First-principles data

* Pt3CoGeSi3 in Pm: DFT-r2SCAN N(E) within ~0.2 eV of EF 0.272 states/eV per atom
* TaAg2 in I4/mmm, under an applied pressure of 9 GPa: optB88-vdW N(E) within ~0.2 eV of EF 0.677 states/eV per atom, mean magnitude of the group velocity on the Fermi surface 5.825 10⁵ m/s
* SrY2Si2 in P4mm, at the lattice parameters of SrSc2Si2: DFT-PBE (remark: doubtful) N(E) within ~0.2 eV of EF 0.364 states/eV per atom
* SnPF in P-6m2: rVV10 N(E) within ~0.2 eV of EF 0.320 states/eV per atom, mean magnitude of the group velocity on the Fermi surface 7.841 10⁵ m/s
* CrTiZrN3 in Imm2, (001) in-plane biaxial strain of +2%, no out-of-plane cell relaxation: DFT-PBE N(E) within ~0.2 eV of EF 0.356 states/eV per atom, spin polarization near EF -19.64 %, maximum site-projected spin moment 2.241 Bohr magnetons, energy relative to the unstrained structure 13.88 meV per atom, avg. in-plane stress (+ = tension) 10.53 GPa
* Heusler LiAg2Sn: WC N(E) within ~0.2 eV of EF 0.228 states/eV per atom, mean magnitude of the group velocity on the Fermi surface 12.13 10⁵ m/s
* CsCl-type CaPd in Pm-3m: DFT-PBEsol N(E) within ~0.2 eV of EF 0.393 states/eV per atom, melting temperature 1012 K
* VO2 in I41/amd: DFT-PBE N(E) within ~0.2 eV of EF 0.668 states/eV per atom, spin polarization near EF 98.86 %, maximum site-projected spin moment 0.865 Bohr magnetons, energy per atom referenced to the I4/mmm structure 48.27 meV per atom
* beta-Ti3Au in Pm-3n, +2% biaxial strain in the (001) plane: revTPSS N(E) within ~0.2 eV of EF 1.034 states/eV per atom
* SrPbRu2O6 in I-42m: WC N(E) within ~0.2 eV of EF 0.575 states/eV per atom, spin polarization near EF -24.81 %, maximum site-projected spin moment 0.971 Bohr magnetons
* RhCuAl4 in Cmmm, under an applied pressure of 5 GPa: vdW-DF-C09 N(E) within ~0.2 eV of EF 0.390 states/eV per atom
* AuCuSn8 in C222, +1% axial strain in the [010] direction: PBE+D3(BJ) N(E) within ~0.2 eV of EF 0.436 states/eV per atom, energy relative to the unstrained structure 0.361 meV per atom, applied uniaxial stress (σ > 0 for tension) 0.546 GPa
* TiNi3Si3Ge in Pm: DFT-PBEsol N(E) within ~0.2 eV of EF 0.582 states/eV per atom
* CuScO2 in P3m1, at the lattice parameters of CuGaO2: DFT-r2SCAN (remark: doubtful) N(E) within ~0.2 eV of EF 0.137 states/eV per atom
* Ga2AsSb in P3m1, at the lattice parameters of In2AsSb: r²SCAN+D4 N(E) within ~0.2 eV of EF 0.049 states/eV per atom
* ZrTaCSi in R3m: DFT-PBE N(E) within ~0.2 eV of EF 0.639 states/eV per atom, mean magnitude of the group velocity on the Fermi surface 4.073 10⁵ m/s